Calculated properties

With rVV10, we obtain for Na5AuAs2 (R-3m) a calculated minimum direct band gap of 0.716 eV.
Calculations on IrCo2 (Fd-3m) with PBEsol yield a formation energy from the elements of 0.13 eV per atom.